DFT results

Formula & Space group & Case & Method & Volume per atom [Å^3/atom] \\
\hline
B2 W$_{0.5}$Mo$_{0.5}$ & - & initialized in the P4/mmm phase & EAM (force field) & 16 \\
In4SbAs3 & P3m1 & - & GFN1-xTB (tight binding) & 30 \\